Calculated properties

* hydroxylated α-cristobalite SiO₂(101) (single silanols, 4.9 OH/nm²), O atom (bonded to C and Hf; one of 4 alike) of intact adsorbed Hf(OiPr)4, coverage 0.61 per nm²: HSE06 ΔSCF on r2SCAN+rVV10 geometries (remark: its lab check passed, but had no case like this; at best metastable, as a reacted form is lower) O 1s binding energy (referenced to the vacuum level of the adsorbate-free surface, calibrated to one measured line) 536.17 eV, O 1s binding energy shift relative to the substrate peak -1.78 eV
* OH-terminated amorphous Al₂O₃ (7.2 OH nm⁻²), surface O atom (bonded to H and Al, and to In of the adsorbate; level with the adsorbate-free surface's top heavy atom) beside intact adsorbed InMe3, coverage 0.90 per nm²: HSE06 ΔSCF on r2SCAN+rVV10 geometries (remark: its lab check passed, but had no case like this; one small patch, and a learned potential made the glass; the surface is metastable, as it has a lower form; at best metastable, as a reacted form is lower; a bond of the surface opens) O 1s binding energy (referenced to the vacuum level of the adsorbate-free surface, calibrated to one measured line) 536.87 eV, O 1s binding energy shift relative to the substrate peak 0.88 eV
* OH-terminated amorphous HfO₂ (6.7 OH nm⁻²), surface O atom (bonded to H and Hf, and to Al of the adsorbate; donating an H bond to O; 1.3 Å below the adsorbate-free surface's top heavy atom) beside intact adsorbed AlEt3, coverage 0.84 per nm²: PBEsol ΔSCF on r2SCAN+rVV10 geometries (remark: its lab check passed, but had no case like this; one small patch, and a learned potential made the glass) O 1s binding energy (referenced to the vacuum level of the adsorbate-free surface, calibrated to one measured line) 535.96 eV, O 1s binding energy shift relative to the substrate peak 1.45 eV
* H-terminated Si(100)-(2×1) (one H per dimer atom), O atom (in C2HF3O2; bonded to H and C) of reacted CF3COOH (inserted into a surface Si-Si bond), coverage 0.85 per nm²: HSE06 ΔSCF on r2SCAN+rVV10 geometries (remark: other products may be lower) O 1s binding energy (referenced to the vacuum level of the adsorbate-free surface, calibrated to one measured line) 537.98 eV
* 0.5 ML O(3-fold hollow)/Mo(110)-(2×1), O atom (in O4Ru; bonded to Ru, and to 3 Mo of the surface; one of 2 alike) of reacted RuO4 (split into O3Ru (on Mo) and O (on Mo)), coverage 0.89 per nm²: PBEsol ΔSCF on r2SCAN+rVV10 geometries (remark: its lab check passed, but had no case like this; other products may be lower) binding energy of the O 1s photoemission line (zero at the Fermi level, calibrated using one measured line) 530.47 eV
* MIM structure with a monoclinic HfO₂(010) dielectric, TiN(001) electrodes and 3.7 × 10¹⁴ cm⁻² of excess O, O atom (bonded to 3 Hf at 2.02 to 2.16 Å; 2.7 Å from the defect's centre; 4.4 Å into the monoclinic HfO2(010) from the electrode's outer plane) at C on O's site (2.2 Å into the monoclinic HfO2(010) from the electrode's outer plane) in a stack: r2SCAN ΔSCF (remark: atoms' shifts narrowly missed their lab check; one small model of the interface; the oxide's binding energies are probably too high) oxygen 1s photoelectron binding energy E_b below the Fermi level, calibrated to one experimental reference line 530.25 eV
* β-Si3N4(0001) with 6.0 NH2 and 6.0 NH per nm², O atom (in C12H27HfO3; bonded to C and Hf; accepting an H bond from N; one of 3 alike) of the adsorbed product of the step N-H* + Hf(OtBu)4 → N-Hf(OtBu)3* + tBuOH, coverage 0.67 per nm²: PBEsol ΔSCF on r2SCAN+rVV10 geometries (remark: its lab check passed, but had no case like this; the product may have lower forms) O 1s binding energy (referenced to the vacuum level of the adsorbate-free surface, calibrated to one measured line) 535.05 eV
* TiN(111), with a full layer of O in the places of the next N, surface O atom (bonded to 3 Ti; level with the surface's top heavy atom; one of 12 alike): PBEsol ΔSCF on r2SCAN+rVV10 geometries (remark: its lab check passed, but had no case like this; an idealized termination) binding energy of the O 1s photoemission line (zero at the Fermi level, calibrated using one measured line) 530.07 eV
* adsorbate-free Cu(111), O atom (bonded to C, and to Cu of the surface; accepting an H bond from O) of intact adsorbed acetylacetone (enol), coverage 1.14 per nm²: RPBE ΔSCF on r2SCAN+rVV10 geometries (remark: its lab check passed, but had no case like this) binding energy of the O 1s photoemission line (zero at the Fermi level, calibrated using one measured line) 531.24 eV
* bare non-crystalline InGaZnO₄, surface O atom (bonded to Ga and 2 In; 2.9 Å below the adsorbate-free surface's top heavy atom) beside reacted InEt3 (split into C4H10In (on O) and C2H5 (on In)), coverage 0.86 per nm²: PBEsol ΔSCF on r2SCAN+rVV10 geometries (remark: its lab check passed, but had no case like this; one small patch, and a learned potential made the glass; other products may be lower) O 1s binding energy (referenced to the vacuum level of the adsorbate-free surface, calibrated to one measured line) 535.96 eV, O 1s binding energy shift relative to the substrate peak -0.13 eV
* amorphous ZrO2 between TiN(001) electrodes, O atom (bonded to 1 Ti at 2.07 Å and 3 Zr at 2.11 to 2.16 Å; 2.0 Å into the amorphous ZrO2 from the electrode's outer plane) in a stack: r2SCAN ΔSCF (remark: atoms' shifts narrowly missed their lab check; one small model of the interface; the stack has a lower, rebuilt form; the oxide's binding energies are probably too high) oxygen 1s photoelectron binding energy E_b below the Fermi level, calibrated to one experimental reference line 531.09 eV
* hydroxylated anatase TiO2(001), with 4.7 terminal OH per nm², surface O atom (bonded to Ti, and to Mo of the adsorbate; 0.3 Å above the adsorbate-free surface's top heavy atom) beside the adsorbed product of the step O-H* + MoO2Cl2 → O-MoO2Cl* + HCl, coverage 0.78 per nm²: r2SCAN ΔSCF on r2SCAN+rVV10 geometries (remark: its lab check passed, but had no case like this; the real surface's full reconstruction is left out; the product may have lower forms) O 1s binding energy (referenced to the vacuum level of the adsorbate-free surface, calibrated to one measured line) 536.16 eV, O 1s binding energy shift relative to the substrate peak 0.50 eV, initial-state contribution to the O 1s core-level shift relative to the substrate peak 0.28 eV, O 1s XPS shift due to final-state effects, measured from the substrate's own peak 0.22 eV
* pristine RuAl (110) facet, O atom (in Cl3MoO; bonded to Mo, and to Al of the surface) of reacted MoOCl4 (split into Cl3MoO (on Al and Ru) and Cl (on Al and Ru)), coverage 1.00 per nm²: r2SCAN ΔSCF on r2SCAN+rVV10 geometries (remark: its lab check passed, but had no case like this; other products may be lower) binding energy of the O 1s photoemission line (zero at the Fermi level, calibrated using one measured line) 529.97 eV
* Ru(0001) surface with a monolayer of hydrogen adsorbed at fcc hollow sites, O atom (bonded to O, and to 2 Ru of the surface) of intact adsorbed O2, coverage 0.99 per nm²: r2SCAN ΔSCF on r2SCAN+rVV10 geometries (remark: at best metastable, as a reacted form is lower; a bond of the surface opens) binding energy of the O 1s photoemission line (zero at the Fermi level, calibrated using one measured line) 531.26 eV
* clean cubic TaN(100) in a distorted geometry, O atom (in OH; bonded to H, and to Ta of the surface) of reacted H2O (split into OH (on Ta) and H (on N)), coverage 0.65 per nm²: r2SCAN ΔSCF on r2SCAN+rVV10 geometries (remark: its lab check passed, but had no case like this; the thin slab distorts; the surface is metastable, as it has a lower form; the slab is probably too thin, so it may be 0.4 eV off; other products may be lower) binding energy of the O 1s photoemission line (zero at the Fermi level, calibrated using one measured line) 531.55 eV